DFT results

According to HSE06 hybrid DFT, NaAgCdCl4 in Imma, No. 74 has a calculated minimum vertical gap between the valence and conduction bands of 3.96 eV and a calculated energy gap including spin-orbit interaction of 3.89 eV.
At the r2SCAN+rVV10 level, CrGeTe6 in C2/m, No. 12 shows an electric field gradient (EFG) Vzz at chromium nuclei of 2.24 ×10²¹ V/m², an asymmetry parameter of the electric field gradient at Cr of 0.21, a magnitude of CQ(Cr) of 8.13 MHz, a Cr NQR frequency ν_NQR (highest line) of 4.10 MHz, an electric field gradient (EFG) Vzz at germanium nuclei of -11.1 ×10²¹ V/m² and an asymmetry parameter of the electric field gradient at Ge of 0.09.
According to r2SCAN+rVV10, TiNb4Te8 in P63/mmc, No. 194 has a DOS at EF with SOC of 0.36 per eV per atom.
According to r2SCAN meta-GGA, Cd2ScNbO6 in P21/c, No. 14 has an energy above the hull (EAH) of 5 meV per atom, an atomization energy per atom of 5.48 eV per atom and a density ρ of 6.37 g/cm^3.
At the r2SCAN meta-GGA level, Cu2CdGeTe2S2 in C2, No. 5 shows an electron occupation of the 4p subshell per germanium atom of 2.3, an electron occupation of the 5s subshell per tellurium atom of 1.8, a centroid of the occupied Te 5s PDOS (E_VBM = 0) of -11.62 eV, an electron occupation of the 5p subshell per tellurium atom of 4.6, a centroid of the occupied Te 5p PDOS (E_VBM = 0) of -3.09 eV and an electron occupation of the 3p subshell per sulfur atom of 4.8.
According to r2SCAN meta-GGA, the 237Np Mössbauer effect in Rb2NpZrO6 in Fm-3m, No. 225 has a neptunium isomer shift referenced to NpAl2 of -60 mm/s and a Np Mössbauer quadrupole coupling constant e²qQ of 0.00 mm/s.
At the r2SCAN meta-GGA level, Fr2MgF4 in I4/mmm, No. 139 shows a pressure derivative of the band gap of 199 meV/GPa, a calculated volume deformation potential of the band gap aV of -6.21 eV, a calculated derivative of the smallest direct gap with respect to ln V of -6.45 eV and a hydrostatic bulk modulus of 31.3 GPa.
At the HSE06 hybrid DFT level, C5H12N2O3 in P2/c, No. 13 shows a calculated bandgap energy of 7.0 eV.
At the r2SCAN meta-GGA level, CaLaGaAl in F-43m, No. 216 shows a σ_abs/V for a small spherical nanoparticle in water at λ = 400–700 nm of 13 μm²/μm³ and a σ_abs/V for a small spherical nanoparticle in water at λ = 700–1350 nm of 5.3 μm²/μm³.
At the r2SCAN meta-GGA level, Mg2Ir3P in R-3m, No. 166 shows a modulus of rigidity (G) of 87.5 GPa, a Young's modulus E of 229 GPa, a ν of 0.31, a density ρ of 12 g/cm^3, a hydrostatic bulk modulus of 198 GPa and a universal elastic anisotropy index of 0.57.
At the r2SCAN meta-GGA level, RhPd14Cu in Amm2, No. 38 shows an E_form of 0.0 eV per atom.
At the r2SCAN meta-GGA level, Cu5AlGe in P4/mmm, No. 123 shows a magnitude of CQ(Ge) of 33.6 MHz and a Ge NQR frequency ν_NQR (highest line) of 5.59 MHz.
According to r2SCAN meta-GGA, Sc2NiPdBi2 in Pm has an energy above the hull (EAH) of 9 meV per atom, an atomization energy per atom of 4.36 eV per atom, a density ρ of 8.75 g/cm^3 and a heat of formation with spin-orbit effects included of -0.754 eV per atom.
According to r2SCAN meta-GGA, Mg3ZnO4 in Cm has a hole effective mass along [010] of 1.6 mₑ, a valence-band hole effective mass at an angle of 11° to the reciprocal axis a* of 3.1 mₑ and a hole effective mass at 11 degrees from the crystallographic c direction of 7.4 mₑ.
At the r2SCAN meta-GGA level, Nb3GaC2 in P63/mmc, No. 194 shows a mean atoms-in-molecules (AIM) basin volume for Nb of 12.8 Å3, a mean atoms-in-molecules (AIM) basin volume for Ga of 19.1 Å3 and a mean atoms-in-molecules (AIM) basin volume for C of 11.3 Å3.
According to r2SCAN meta-GGA, La3Ga2Ge4 in C2/m has an average Bader charge of La of 1.43 e, an average Bader charge of Ga of -0.42 e and an average Bader charge of Ge of -0.86 e.
According to HSE06 hybrid DFT, C17H12F4O in P-1, No. 2 has a calculated bandgap energy of 3.5 eV.
At the r2SCAN+rVV10 level, BaSr2SnSe4 in Imma shows an energy separation between the two highest valence bands of 0.10 eV.
According to HSE06 hybrid DFT, Sr2ZnO2BrCl in I4mm, No. 107 has a calculated bandgap energy of 3.2 eV.
According to r2SCAN meta-GGA, SrCu3S3 in R-3 has a CIE L* of 45, a color coordinate a* of 1, a yellowness (b*) of -9 and a CIELAB chroma C* of 10.
At the r2SCAN meta-GGA level, Mg3Ag4Al2 in C2/m, No. 12 shows a ρλ along the worst axis of 18.1 ×10⁻¹⁶ Ω m².
At the r2SCAN+rVV10 level, LiThBr4 in P2/m shows a first-neighbor distance r(Li–Br) of 2.70 Å and a first-neighbor distance r(Th–Br) of 2.86 Å.
According to r2SCAN shifted to the HSE06 gap, PdRuF6 in R-3, No. 148 has a refractive index perpendicular to the c axis at 589 nm of 2.15 and a RI at 589 nm (along c) of 2.28.
According to r2SCAN+rVV10, Rb8As2Se in Immm, No. 71 has a mean atoms-in-molecules (AIM) basin volume for Rb of 31.0 Å3, a mean atoms-in-molecules (AIM) basin volume for As of 57.8 Å3 and a mean atoms-in-molecules (AIM) basin volume for Se of 53.9 Å3.